{"compound": "vacant O site in amorphous In–Ga–Zn oxide (In:Ga:Zn = 1:2:1)", "system": "site-averaged, E_F at the CBM, relative to ½O2", "method": "r2SCAN", "remark": "a learned potential made the glass; not checked against measurements", "formation energy (charge +2) [eV]": 3.74, "formation energy (charge 0) [eV]": 3.79}
{"compound": "CH3CH(CH2)CH3 on Al-terminated gamma-TiAl(110)", "method": "RPBE//rev-vdW-DF2", "remark": "the same calculation in rev-vdW-DF2 missed its lab check", "formation energy (against CH4(g) and H2(g)) [eV]": 3.35}
{"compound": "CH2C(C)CH adsorbate on the silicon-terminated (112) face of tetragonal-phase MoSi2", "method": "r2SCAN+rVV10//rev-vdW-DF2", "remark": "the same calculation in rev-vdW-DF2 missed its lab check; the surface itself rearranges", "formation energy (against CH4(g) and H2(g)) [eV]": 4.62}
{"compound": "adsorbed cyclo-C(CH2CH2)CHCHCHCH on the (10-11) surface of ruthenium", "method": "optB88-vdW//rev-vdW-DF2", "remark": "the same calculation in rev-vdW-DF2 missed its lab check", "formation energy (against CH4(g) and H2(g)) [eV]": 4.82}
{"compound": "SiHCl2 adspecies on the Si termination of C54 TiSi2(111)", "method": "optB88-vdW//rev-vdW-DF2", "remark": "the same calculation in rev-vdW-DF2 missed its lab check", "formation energy (against HCl(g), SiH4(g) and H2(g)) [eV]": -2.34}
{"compound": "interstitial O in amorphous Ga2O3", "system": "at a site where it rests at charge 0 as a peroxide ion, with O bonded to Ga at 1.95 Å, Ga at 1.97 Å, and O bonded to Ga at 1.91 Å, Ga at 2.03 Å, Fermi level at the conduction band minimum, against ½O2", "method": "HSE06", "remark": "a learned potential made the glass; not checked against measurements, and a related check on crystals missed; a single hole may be bound too weakly; one site in one model", "formation energy (charge -1) [eV]": -0.32}
{"compound": "Ir(C2H4)(ads) on IrAl(110) with Al/Ir termination", "method": "optB88-vdW//rev-vdW-DF2", "remark": "the same calculation in rev-vdW-DF2 missed its lab check", "formation energy (against Ir(s), CH4(g) and H2(g)) [eV]": 2.20}
{"compound": "Mo(NO)* on Mo(110)", "method": "optB88-vdW//rev-vdW-DF2", "remark": "the same calculation in rev-vdW-DF2 missed its lab check; a ligand is bound by another atom than usual; some starts fell apart, so it may be short-lived", "formation energy (against Mo(s), NH3(g), H2O(g) and H2(g)) [eV]": 1.34}
{"compound": "SiOC(CH3)(CHC(CH3)(O)) adsorbed on Si-terminated IrSi(011) (axes b < a < c)", "method": "optB88-vdW//rev-vdW-DF2", "remark": "the same calculation in rev-vdW-DF2 missed its lab check", "formation energy (against CH4(g), H2O(g), SiH4(g) and H2(g)) [eV]": 2.46}
{"compound": "nitrogen substituting for oxygen in amorphous InGaZnO4", "system": "E_F at the CB minimum, chemical potentials set to half the N2 and O2 energies, oxygen site previously 1.81 Å from Ga, 2.00 Å from Zn and 2.10 Å from In", "method": "r2SCAN", "remark": "a learned potential made the glass; not checked against measurements, and a related check on crystals missed; one site in one model", "formation energy (charge +1) [eV]": 5.46, "formation energy (charge -1) [eV]": 4.29}
{"compound": "fluorine substituting for oxygen in amorphous indium zinc oxide with In:Zn = 2:1", "system": "threefold O site in the pristine host with Zn at 1.90 Å and In at 2.05 and 2.08 Å, E_F = E_C, ½F2 and ½O2 as references", "method": "HSE06", "remark": "a learned potential made the glass; not checked against measurements; one site in one model", "formation energy (charge +1) [eV]": -1.44}
{"compound": "Si2(ads) on RhAl(110) with Al/Rh termination", "method": "r2SCAN+rVV10//rev-vdW-DF2", "remark": "the same calculation in rev-vdW-DF2 missed its lab check; an adsorbate's atoms are at most weakly bonded to each other", "formation energy (against SiH4(g) and H2(g)) [eV]": -0.72}